Computed values

crystal  space group  case  method  result
CuNi7Co6  P3m1  Ag_{Ni} (site 6 of 7), dopant: Ag, 14.3%  AM05  DOS within ~0.4 eV of E_F 1.111 states/eV per atom; spin polarisation near the Fermi level -63.57 %; highest spin magnetic moment among all atomic sites 1.706 Bohr magnetons
Cu3Hf5  P4/mmm  V_{Cu}^{0} (13-fold site), supercell of 32 atoms  N12  DOS within ~0.4 eV of E_F 0.788 states/eV per atom
ordered Ge1.25Si1.75C  P1  -  HSE06  DOS within ~0.4 eV of E_F 0.058 states/eV per atom
CoZr6As2  P31m  V_{As}^{0}, supercell of 27 atoms  AM05  DOS within ~0.4 eV of E_F 1.000 states/eV per atom